{"formula": "(101) α-cristobalite SiO2 bearing 4.9 NH2 groups per nm²", "case": "etch step (*O)2SiF2 + HCl(g) → (*O)SiClF2 + *OH (HCl breaking the Si-O back bond; once the site has reacted with 1 HF), 1.63 nm² cell", "xc": "transition-state theory on HSE06-D3(BJ)//r²SCAN+rVV10 with a ωB97M-V cluster correction", "remark": "r2SCAN+rVV10 missed its lab check on barriers; a proton is already shared or passed in the adsorbed state; the surface is metastable, as it has a lower form", "log10(k/s⁻¹) for barrier crossing from the adsorbed state at 25 °C": -14.8, "log10(k/s⁻¹) for barrier crossing from the adsorbed state at 250 °C": -3.1, "log10(k/s⁻¹) for barrier crossing from the adsorbed state at 600 °C": 3.1}